{"formula": "SiO2 on Si(001), model 2", "case": "Si dangling bond (backed by three Si, a centre of the Pb family) near the interface, 1.1 Å into the Si from interface 1, total charge 0, reaction: Si• + H2 → Si-H + H", "xc": "DFT (r2SCAN)", "remark": "one path at one site in one model; the released atom ends up bonded, not free; the same calculation in HSE06 missed its lab check", "initial-state energy on the reaction path, measured from the bare neutral dangling bond and isolated H2 [eV]": 0.14, "ETS − E(DB⁰) − E(H2, gas) [eV]": 0.97, "ΔE of reaction, isolated reactants to isolated products [eV]": 1.31}
{"formula": "a Si dangling bond (backed by three Si) near the interface of HfO2/SiO2 on Si(001) (model 2)", "case": "0.6 Å into the Si from interface 1, the upper (001) face of Si against SiO2, total charge 0, reaction: Si• + H2 → Si-H + H", "xc": "HISS", "remark": "one path at one site in one model; the same calculation in HSE06 missed its lab check", "initial-state energy on the reaction path, measured from the bare neutral dangling bond and isolated H2 [eV]": -0.01, "ETS − E(DB⁰) − E(H2, gas) [eV]": 1.09, "ΔE of reaction, isolated reactants to isolated products [eV]": 1.02}
{"formula": "C dangling bond (backed by three Si, a C adatom over a second-layer C) near the interface of nitrided SiO2 on the polar faces of 4H-SiC", "case": "0.5 Å into the amorphous SiO2 from interface 1, the Si face, (0001), of 4H-SiC against nitrided SiO2, total charge 0, reaction: C• + H2 → C-H + H", "xc": "HISS", "remark": "one path at one site in one model; the same calculation in HSE06 missed its lab check", "initial-state energy on the reaction path, measured from the bare neutral dangling bond and isolated H2 [eV]": 0.03, "ETS − E(DB⁰) − E(H2, gas) [eV]": 0.43, "EFS − E(DB⁰) − E(H2, gas) [eV]": -0.10, "ΔE of reaction, isolated reactants to isolated products [eV]": -0.14}
{"formula": "SiO2/Si0.75Ge0.25(110) strained to Si", "case": "Si dangling bond (backed by three Si, a centre of the Pb family) near the interface, 0.9 Å into the Si0.75Ge0.25 from interface 1, total charge 0, reaction: Si• + H2 → Si-H + H", "xc": "RPBE", "remark": "one path at one site in one model; the released atom ends up bonded, not free; the reactants have a lower arrangement; the same calculation in HSE06 missed its lab check", "initial-state energy on the reaction path, measured from the bare neutral dangling bond and isolated H2 [eV]": 0.52}
{"formula": "a Ga dangling bond (backed by three N) near the interface of SiO2 on the polar faces of GaN", "case": "0.7 Å into the GaN from interface 1, the Ga face, (0001), of GaN against SiO2, total charge 0, reaction: Ga• + H2 → Ga-H + H", "xc": "RPBE", "remark": "one path at one site in one model; the released atom ends up bonded, not free; the reactants have a lower arrangement; not checked against measurements", "initial-state energy on the reaction path, measured from the bare neutral dangling bond and isolated H2 [eV]": 0.87}
{"formula": "an N dangling bond (backed by three Ga) near the interface of Si3N4 on GaN(1-100)", "case": "1.0 Å into the GaN from interface 2, total charge 0, reaction: N• + H2 → N-H + H", "xc": "DFT (r2SCAN)", "remark": "one path at one site in one model; the start was held apart, and is no minimum; not checked against measurements", "initial-state energy on the reaction path, measured from the bare neutral dangling bond and isolated H2 [eV]": 1.02}
{"formula": "threefold-coordinated N with a dangling bond (bonded to three Ga) near the Al2O3/GaN(0001) interface", "case": "1.0 Å into the GaN from interface 2, the N face, (000-1), of GaN against Al2O3, total charge 0, reaction: N• + H2 → N-H + H", "xc": "DFT (r2SCAN)", "remark": "one path at one site in one model; the start is hardly a minimum; not checked against measurements", "initial-state energy on the reaction path, measured from the bare neutral dangling bond and isolated H2 [eV]": 0.47}